1. Al₂CrPd (P4/mmm, tetragonal): DFT-r2SCAN shear modulus 40.6 GPa, Young's modulus 110 GPa, Poisson ratio 0.36, density 6.14 g/cm³, hydrostatic bulk modulus 130 GPa, universal anisotropy index 40